Computed values

[B1WC] Rb4ZnCdGeSn [Cm], Cm order with 50% unlike pairs (remark: doubtful: it includes the strain energy of another functional's geometry): energy per atom referenced to the Cm-ordered phase with 100% unlike pairs = 2.963 meV per atom
[MS-PBEl] Ag2ZnSnS3Te [Cm], Cm order with 50% unlike pairs (remark: doubtful: it includes the strain energy of another functional's geometry): energy per atom referenced to the Cm-ordered phase with 100% unlike pairs = 35.01 meV per atom
[HSE] MoTiY₂CSi₂ [Cm], Cm order with 33% unlike pairs (remark: doubtful: it includes the strain energy of another functional's geometry): energy per atom referenced to the Cm-ordered phase with 100% unlike pairs = -0.902 meV per atom